Within r²SCAN, a SrPdAl$_{3}$(100) slab [I4mm] (6.5 Å film) is found to have a surface energy of 1.05 J/m².
Within HISS, a SrAuBiSe$_{3}$(010) slab [P2$_{1}$/m] (12.2 Å film) (remark: doubtful: it includes the strain energy of another functional's geometry) is found to have a surface energy of 0.18 J/m².
Te$_{\mathrm{Cl}}$ in a sheet of MnSn$_{2}$O$_{2}$Cl$_{2}$ (1 in 10) was studied in HSE12 (remark: not the ground state; doubtful: the step to a band edge, which was taken from another method's bands, may not hold here), where its calculated widest gap near the Fermi level equals 2.324 eV.
HgZn$_{2}$S$_{3}$ [Cmc2$_{1}$] was studied in r²SCAN, where its volume equals 21.5 Å³ per atom.
Sb$_{\mathrm{In}}^{×}$ in Au$_{2}$AgInSb [P3m1] (30-atom cell, from the pure elements) was studied in r2SCAN+SOC (remark: doubtful: it includes the strain energy of another functional's geometry), where its formation energy equals 0.61 eV.
Na3GaI4 [I4/mmm] was studied in r²SCAN, where its formation energy equals -1.30 eV per atom.
Fe$_{\mathrm{Ru}}$ in Ru$_{3}$Ir [P6$_{3}$/mmc] (1 in 18) was studied in HSE, where its density of states within about 0.4 eV of the Fermi level equals 0.634 states/eV per atom, its spin polarisation near the Fermi level equals 1.51 %, its net spin moment of the cell equals 3.153 μB and its largest spin moment on one atom equals 3.553 μB.
Ga$_{\mathrm{S}}^{×}$ in ordered GaSe$_{0.5}$S$_{0.5}$ [R3m] (28-atom cell) was studied in r2SCAN+D3(BJ), where its mean outward shift of the defect site's first shell of neighbours equals 0.143 Å and its largest shift of a host atom equals 0.199 Å.
The (100) surface of CuNiO2 [C2/m] (9.7 Å film) was studied in r²SCAN (remark: doubtful), where its surface energy equals 0.78 J/m².
The (100) surface of Ti2Pt3Zn [C2/m] (8.2 Å film) was studied in HSE, where its work function equals 4.10 eV.
Rb substituting for Ba in Ba2ScPd4Sb3 [C222] (1 in 6) was studied in HSE, where its density of states within about 0.4 eV of the Fermi level equals 0.419 states/eV per atom.
Nb substituting for W in Ta2WMoS8 [P-6m2] (1 in 4) was studied in PET-OMAD-S (machine-learned potential) (remark: doubtful: it includes the strain energy of another functional's geometry), where its substitution energy equals -0.97 eV.
A (110) slab of CaLa (about 10 Å thick ({100} on the underlying cubic axes), with Ba for the outermost Ca) was studied in BEEF-vdW, where its calculated band gap equals 0.00 eV.
Within HISS, the (110) surface of RbHgF2Br [P21/m] (15.6 Å film) is found to have a calculated band gap of 4.52 eV.
Within vdW-DF3-opt2, v$_{\mathrm{Hf}}^{×}$ (site 3 of 3) in Hf$_{6}$VC$_{7}$ [C2/m] (42-atom cell, from the pure elements) (remark: doubtful: it includes the strain energy of another functional's geometry) is found to have a formation energy of 8.40 eV.
Within mBEEF, covellite CuS [P6$_{3}$/mmc] is found to have a density of states within about 0.4 eV of the Fermi level of 0.338 states/eV per atom.
Within GGA-PBEsol, Si substituting for Sb in Mn2Ni9Sb [P4/mmm] (1 in 4) is found to have a substitution energy of -1.28 eV.
an Y$_{3}$Pt$_{2}$AgIn$_{3}$(10$\bar{1}$0) slab [P$\bar{6}$2m] (6.7 Å film) was studied in r2SCAN+rVV10+SOC, where its work function equals 3.53 eV.
Within LDA, Te$_{\mathrm{Si}}$ in C40 CrSi$_{2}$ (1 in 18) is found to have a net spin moment of the cell of 1.937 μB and a largest spin moment on one atom of 0.435 μB.
Within PET-OMAD-S (machine-learned potential), PtAu2Zn [P4mm] is found to have a formation energy of -0.22 eV per atom.
A neutral In-on-Al antisite (site 2 of 2) in ScInAl2N4 [Pmm2] (32-atom cell) was studied in WC, where its calculated widest gap near the Fermi level equals 1.860 eV and its calculated gap between filled and empty levels equals 1.860 eV.
Within PET-MAD-S 1.6 (machine-learned potential), an In$_{8}$Al(100) slab [I4/mmm] (10.1 Å film) is found to have a surface energy of 0.39 J/m².
Within AM05, Sr$_{\mathrm{i}}^{×}$ in Sr$_{2}$CaPt$_{8}$Pd [C2/m] (36-atom cell, from the pure elements) (remark: doubtful: it includes the strain energy of another functional's geometry) is found to have a formation energy of 1.07 eV.
TiSiNbGe$_{3}$ [C2] was studied in mBEEF, where its density of states within about 0.2 eV of the Fermi level equals 0.319 states/eV per atom.
Within optB86b-vdW, P substituting for C (site 1 of 3) in Ta4Nb2C3 [P3m1] (1 in 12) (remark: doubtful: it includes the strain energy of another functional's geometry) is found to have a substitution energy of 2.09 eV.
Within r2SCAN+rVV10, an ordered Ge$_{0.75}$Si$_{0.25}$(100) slab [P2$_{1}$/m] (13.7 Å film, hydrogen-capped) (remark: doubtful: it includes the strain energy of another functional's geometry) is found to have a surface energy relative to the bulk and H2 molecules of 0.428 J/m².
Within PET-OMAD-S (machine-learned potential), Nb$_{\mathrm{Zr}}$ in ZrAu$_{2}$Al [Fm$\bar{3}$m] (1 in 8) is found to have a substitution energy of 1.70 eV.
bcc Na was studied in v2-sregTM (remark: doubtful: the k-mesh, or the interpolation on it, may be too coarse), where its density of states within about 0.4 eV of the Fermi level equals 0.544 states/eV per atom.
Within r²SCAN, Ti$_{4}$O$_{5}$ [I4/m] is found to have a density of states within about 0.4 eV of the Fermi level of 0.492 states/eV per atom.
An isolated sheet of TiS$_{3}$ was studied in r²SCAN, where its ionization energy equals 5.57 eV.
TiTa$_{5}$ [P2$_{1}$/m] was studied in HSE, where its density of states within about 0.4 eV of the Fermi level equals 1.096 states/eV per atom.
The (100) surface of Fe3Al2 [Fdd2] (4.3 Å film) was studied in r²SCAN (remark: doubtful: the cell's symmetry or starting geometry may have kept it from a lower structure), where its magnetic moment equals 1.55 μB per atom.